DFT results

We ran HLE17 on AlRbPH (11-20) (P6₃mc) (7.9 Å film) and found that its electron affinity is 1.92 eV.
When Zn₃Pt (I4/mmm) is calculated with r²SCAN, the formation energy is -0.44 eV per atom.
When Pb₃Sn₅Se₈ (Cm) is calculated with PET-OMat-S (machine-learned potential) (remark: doubtful: it includes the strain energy of another functional's geometry), the formation energy is -0.47 eV per atom.
We ran HSE on a film, in (001) orientation, of Sn₃Pd₄Mg₂ (about 9 Å thick ({0001} on the underlying hexagonal axes), with Ga for the outermost Sn) and found that its E_vac − EF is 4.59 eV.